Calculated properties

Calculations on gaseous RuCpCl(CO) (name: carbonylchloro(cyclopentadienyl)ruthenium) with PBE0-D3(BJ)//ωB97X-D3(BJ) (remark: not checked against measurements) yield an ionization energy without geometry relaxation of 8.07 eV, an AIE of 7.84 eV, a vertical electron affinity of 1.41 eV, an adiabatic EA of 1.77 eV and a vertical detachment energy of the anion of 2.06 eV.
With r²SCAN+rVV10, we obtain for AlN (wurtzite), Y content 8.33% of cation sites ((0001)-oriented film at +2% biaxial strain, single Al44Y4N48 special quasirandom structure) a mean Bader charge on Al atoms of 2.49 e, a mean Bader charge on Y atoms of 1.99 e and a mean Bader charge on N atoms of -2.45 e.
Calculations on Pd_4 cluster on 1L-WSe2 (unreacted with the surface) with r²SCAN+rVV10 (remark: this method missed its lab check) yield an energy of the heaped or upright form less the flat-lying form of -0.19 eV.
With HSE06 (partly with r²SCAN force constants) + T-matrix, we obtain for a rhodium-for-silicon substitution in 3C-SiC (in the q = +1 charge state) (remark: not checked against measurements; the defect's scattering is probably a little low; a weak resonance can come from the cell's size; from a small supercell, whose images affect the defect strongly) a frequency of resonant phonon scattering of 4.6 THz.
With scalar-relativistic r²SCAN, we obtain for the isolated neutral Mg–Pb diatomic system (ΔE = E_pair − ΣE_atom, lowest electronic state identified) (remark: not checked against measurements) an interaction energy at a separation of 0.25 Å of 9308.2 eV, an interaction energy at a separation of 0.3 Å of 5987.7 eV, an interaction energy at a separation of 0.35 Å of 4047.2 eV, an interaction energy at a separation of 0.4 Å of 2835.5 eV, an interaction energy at a separation of 0.45 Å of 2030.8 eV and an interaction energy at a separation of 0.5 Å of 1479.6 eV.
With transition-state theory on rev-vdW-DF2//r²SCAN+rVV10 (no better than guessing on published processes), we obtain for the initial uptake of triethylaluminium after the inhibitor aniline (100 Pa; a full layer wherever it stays) on clean Mo(110) vs. amorphous SiO2 with 4.1 OH/nm² (10 Pa precursor partial pressure) (remark: this method missed its lab check on sticking probabilities; first steps on ideal surfaces, not a film's selectivity; one patch of a glass that a learned potential made; the slab has a lower form; this approach missed its lab check on selectivity) a log10 of the uptake selectivity for Mo(110) over SiO2 (ratio of rates) at 150 °C of -8.5, a log10 of the uptake selectivity for Mo(110) over SiO2 (ratio of rates) at 250 °C of -8.2 and a log10 of the uptake selectivity for Mo(110) over SiO2 (ratio of rates) at 350 °C of -7.9.
Calculations on gaseous TiCpF2 (name: (cyclopentadienyl)difluorotitanium) with binary-encounter-Bethe (BEB) theory on Hartree-Fock orbitals with an ωB97M-V threshold (remark: not checked against measurements; Hartree-Fock's electronic state may differ from DFT's) yield a total electron impact ionisation cross-section at 50 eV of 13.5 Å², a total electron impact ionisation cross-section at 70 eV of 14.8 Å², a total electron impact ionisation cross-section at 100 eV of 14.9 Å², a total electron impact ionisation cross-section at 200 eV of 12.5 Å², a total electron impact ionisation cross-section at 500 eV of 7.69 Å² and a total electron impact ionisation cross-section at 1000 eV of 4.76 Å².
Calculations on the reaction O-H* + Ru(EtCp)2 → O-Ru(EtCp)* + EtCpH (Ru(EtCp)2 = bis(ethylcyclopentadienyl)ruthenium) at a full inhibitor layer of trimethoxy(phenyl)silane (bound by SiPh(OMe)3 + H* → SiC8H11O2* + CH4O; 2.1 per nm²), less one molecule per cell, on amorphous SiO2 surface with an OH density of 4.1 nm⁻² (1.45 nm² surface unit cell, gas-phase pressure of 10 Pa) with transition-state theory on ωB97M-V//r²SCAN+rVV10 (remark: not checked against measurements; one patch of a glass that a learned potential made; the reference layer relaxed to a lower form; the slab has a lower form; with estimated vibrations) yield an activation energy for reaction out of the adsorbed state from the Arrhenius equation at 250 °C of 2.15 eV, a base-10 logarithm of the unimolecular rate constant from the adsorbed state in s⁻¹ at 250 °C of -7.8, a log kb (base 10, backward reaction, s⁻¹) at 250 °C of 6.2, an Arrhenius activation energy for product desorption into the gas phase at 250 °C of 1.60 eV, a log10 of the first-order rate constant for desorption of the gaseous product in s⁻¹ at 250 °C of 0.6 and a log10 of the site-normalized forward reaction rate in s⁻¹ at 250 °C, treating the reaction as irreversible of -12.5.
With rev-vdW-DF2, we obtain for the reaction AlH2(CH3CH(CH3)O)* → AlH(CH3CH(CH3)O)* + H* on Al-terminated Al3Ti(110) (remark: this method missed its lab check) a transition-state energy relative to the adsorbed reactant of 0.38 eV and an apparent activation barrier, referenced to the gas-phase reactant of -2.00 eV.
With transition-state theory on r²SCAN+rVV10, we obtain for the reaction Si-O + H2O → Si-OH + H-O of one molecule with one Si-O bond in amorphous phase of Na2Si2O5 (single reaction site chosen for low E_product, 1.67 Å bond, first shell of attacked Si: 4 O, of leaving O: 2 Si and 1 Na, θ at O = 92° and 150° relative to the bond) (remark: not checked against measurements; a learned potential made the glass; other bonds change too; may be several orders of magnitude too high; the search is unsure in glasses with a metal; includes the molecule's move from another atom, where it may react more easily; rough, as the saddle's unstable mode wasn't resolved; no tunnelling or back reaction) a log₁₀ k (k in s⁻¹, from the reactant complex, 25 °C) of 0.1.
Calculations on an O atom (bonded to 1 Ga and 2 Zn at 1.84 to 1.95 Å) in amorphous In-Ga-Zn oxide (In:Ga:Zn = 1:1:4) (defect-free, quenched sample 3) with r²SCAN with semicore states (remark: such values missed their lab check; a learned potential made the glass) yield a C_Q (e²qQ/h) of ¹⁷O of 4.71 MHz.
With HSE06 on r²SCAN+rVV10 geometries, we obtain for a substrate-free Hf0.5Zr0.5O2 film with a thickness of 4 cation layers, cut parallel to the (001) plane of the polar Pca21 crystal ([001] polar axis, Hf and Zr on alternating atomic planes, adsorption of 2 H2O per face plus transfer of 1 H⁺ from the positive to the negative face in each 26 Å² cell) (remark: not checked against measurements; sensitive to the arrangement of H; the k-mesh can miss a band edge) an ionization energy I at the face with positive polarization charge of 6.76 eV, an ionization energy of the negative polar surface of 6.27 eV, an electron affinity (EA) on the face with positive polarisation charge of 1.17 eV, a χ (P⁻ surface) of 0.68 eV and a theoretical E_gap (counting any surface states) of 5.59 eV.
Calculations on CO on the Al/Co-terminated (110) surface of CoAl with r²SCAN+rVV10//rev-vdW-DF2 (remark: the same calculation in rev-vdW-DF2 missed its lab check; the slab's lower magnetic state isn't used) yield an adsorption energy (negative values indicate binding) of -2.53 eV and a formation energy (gas-phase references: CH4, H2O, H2) of 0.54 eV.
Calculations on the mean line of the regular Ga atoms inside the Al0.25Ga0.75N in a stack of pseudomorphic Al0.25Ga0.75N on GaN(0001) with PBEsol ΔSCF on HSE06 geometries (remark: one small model of the interface; the alloy is an ordered stand-in; includes this model's interface dipole) yield a Ga 2p chemical shift from the average binding energy in the bulk-like region of the GaN of 0.10 eV.
Calculations on the initial uptake of bis(ethylcyclopentadienyl)ruthenium after the inhibitor 3-hexyne (100 Pa; a layer with a one-molecule gap in each cell wherever it stays) on pristine Ru(0001) against hydroxylated m-ZrO2(-111) carrying 4.5 μ-OH per nm² (10 Pa precursor partial pressure) with transition-state theory on rev-vdW-DF2//r²SCAN+rVV10 (no better than guessing on published processes) (remark: this method missed its lab check on sticking probabilities; first steps on ideal surfaces, not a film's selectivity; this approach missed its lab check on selectivity; uptake on Ru(0001) is rough; uptake on ZrO2 is rough) yield a log10 of the uptake selectivity for Ru(0001) over ZrO2 (ratio of rates) at 150 °C of 9.7, a log10 of the uptake selectivity for Ru(0001) over ZrO2 (ratio of rates) at 250 °C of 7.9 and a log10 of the uptake selectivity for Ru(0001) over ZrO2 (ratio of rates) at 350 °C of 6.7.
Calculations on a rhenium-for-gallium substitution in InGaZnO4 (P2/m) (Ga and Zn ordered in rows, charge +3, spin 1/2, about Cs symmetry, nucleus: O with 1 Re at 1.87 Å and 3 In at 2.34 to 2.38 Å, 1.87 Å from the atom with the most spin) with hybrid DFT (HSE06) yield a ¹⁷O A-tensor eigenvalue of smallest magnitude of 8.59 MHz, a ¹⁷O principal hyperfine coupling constant (middle by magnitude) of 12.8 MHz, a largest-magnitude principal value of the ¹⁷O hyperfine tensor of -36.0 MHz and an A_iso^core(¹⁷O) of 9.54 MHz.
With a collision-limit estimate on PBE0-D3(BJ), we obtain for the gas-phase reaction ScCl → Sc + Cl (remark: not checked against measurements; a ground state's spin is unsure) a log10 of the upper-bound first-order rate constant (s⁻¹) in the high-pressure limit at 200 °C of -34.4, a log10 of the upper-bound first-order rate constant (s⁻¹) in the high-pressure limit at 300 °C of -25.7 and a log10 of the upper-bound first-order rate constant (s⁻¹) in the high-pressure limit at 400 °C of -19.6.
Calculations on trimethyl(pyrrolidino)silane adsorbed on diamond(100)-(2×1), with one H on each dimer atom (adsorbed as the whole molecule, 0.99 per square nanometre) with r²SCAN+rVV10 yield a surface deformation energy of 0.00 eV, an adsorbate strain energy (distortion/interaction analysis) of 0.03 eV, an interaction energy of the deformed adsorbate and surface of -0.64 eV and an E_ads,nl (nonlocal dispersion part of the adsorption energy) of -0.52 eV.
Calculations on gaseous MnCl(CO)5 (name: pentacarbonylchloromanganese) with r²SCAN-D4//ωB97X-D3(BJ) (remark: not checked against measurements; the double hybrid and the other functionals disagree; a ground state's spin is unsure) yield an AIE of 8.82 eV.
Calculations on a manganese interstitial defect in ferroelectric orthorhombic HfO2 (at the global minimum of its migration energy profile) with hybrid DFT (HSE06) (remark: a rival form or path lies close; the supercell may bias an open shell's anisotropy; not checked against measurements) yield an algebraically smallest eigenvalue of Pij, the elastic dipole tensor, in the 0 charge state (positive if the crystal expands) of 9.6 eV, a middle principal value of the elastic dipole tensor Pij at q = 0 (positive = expands the crystal) of 12.1 eV and a highest principal component of the elastic dipole tensor, P_max (charge state 0, positive for expansion of the host) of 18.6 eV.
With RPBE, we obtain for diffusion of the interstitial N along the Σ3 (112)[1-10] symmetric tilt grain boundary in CsCl-type NiAl (remark: not checked against measurements) a defect formation energy at the boundary minus that of the same defect in bulk NiAl of -0.61 eV.
Calculations on an O atom (bonded to 4 In at 2.11 to 2.39 Å) in amorphous oxide with a metal composition of In:Ga:Zn = 2:2:1 (pristine structure from quench run 3) with DFT (r2SCAN) (remark: such values missed their lab check; a learned potential made the glass) yield a C_Q (e²qQ/h) of ¹⁷O of -2.12 MHz and an electric field gradient asymmetry parameter of 0.40.
Calculations on wurtzite-type GaN with magnesium substituted on 25% and tungsten on 8.33% of the cation sites (stress-free, Ga32Mg12W4N48 SQS supercell, one configuration, monodomain) with DFT (PBEsol) (remark: the same calculation in r2SCAN+rVV10 missed its lab check) yield a 33 component of the piezoelectric strain tensor d of 5.6 pm/V, a 31 component of the piezoelectric strain tensor d of -2.4 pm/V, a 15 component of the piezoelectric strain tensor d of -3.8 pm/V and a d33,f with in-plane substrate clamping, along c of 3.93 pm/V.
With DFT (r2SCAN), we obtain for Al at the Rh(111)/TiN(111) coincidence interface with Ti-terminated TiN (solute at the most open of the Rh sites, 1.00 nm² of interface per solute, matching 16:13 surface unit cells, rotated 13.9°, TiN at -0.4% and -0.4% strain) (remark: not checked against measurements; an idealized interface, with no sites tried inside the TiN) an energy change on moving the solute from a substitutional site in bulk Rh to the segregation site of 0.79 eV.